Crystal, Space group, System, Functional, Remark, Mean electron mass [electron masses], measured
SrCaGaTaO6, "I-4, No. 82", (001)-plane biaxial strain: +2.4%, DFT (PBEsol), doubtful, 0.89, -
moganite (SiO2), C2/c, +2% uniaxial strain along [001], mBJ, -, 0.57, "SiO2 (amorphous): electron mass = 0.5 m_e (film, tunnelling effective mass, thermally grown thin oxide, Fowler-Nordheim tunnelling)"